With hybrid DFT (HSE06), we obtain for nitrogen in an interstitial position complexed with titanium incorporated on the silicon sublattice in 4H-SiC (4H polytype, charge 0, spin 1/2, on the quasi-cubic site of Si, about Cs symmetry, nucleus: Si with 4 C at 1.85 to 1.90 Å, 4.14 Å from the atom with the most spin, mean of 2 alike) (remark: the isotropic part lacks core polarization) a ²⁹Si HFC A_xx (principal value of smallest magnitude) of -7.59 MHz, a ²⁹Si principal hyperfine coupling constant (intermediate in magnitude) of -7.76 MHz and a ²⁹Si principal hyperfine coupling constant of largest magnitude of -12.2 MHz.